Calculated properties

Formula; Space group; Theory; Occupation n_5d per Pt atom; Occupied Pt 5d band center relative to the valence band maximum [eV]; Occupation n_3p per P atom; Occupied P 3p band center relative to the valence band maximum [eV]; Occupation n_2p per O atom; Occupied O 2p band center relative to the valence band maximum [eV]
SrPtP2O8; C2/m, no. 12; r2SCAN meta-GGA; 7.6; -3.87; 1.1; -5.84; 5.0; -3.77